r2SCAN predicts that a half-Heusler TiRhSb(110) slab (8.6-Å-thick slab) has an EA of 4.06 eV. HSE06 gives the (10-10) surface of CoSnF6 in R-3 (7.6 Å film) an EA of 5.88 eV.